We ran harmonic transition-state theory on RPBE//rev-vdW-DF2 on the reaction Ir(cyclo[C(CHCH3)CHCHCHCH])(cod)* → Ir(cod)* + cyclo[C(CHCH3)CHCHCHCH]* on Ir(111) (cod: 1,5-cyclooctadiene) (remark: an adsorbate's ring lies on the surface, and has nearly left its metal) and found that its log10 of the forward rate constant in s⁻¹ at 200 °C is 11.0, its log10 of the forward rate constant in s⁻¹ at 300 °C is 11.4 and its log10 of the forward rate constant in s⁻¹ at 400 °C is 11.8.

We ran r²SCAN on Cl trapped at a vacancy of Ta in Ta2C (ditantalum carbide) (P-3m1) (Cl next to 3 Ta and 3 C, including the vacancy's formation, Cl taken from Cl2 gas, removed Ta referred to the pure element) (remark: not checked against measurements) and found that its heat of solution without zero-point correction is 4.11 eV and its heat of solution with zero-point correction is 4.15 eV.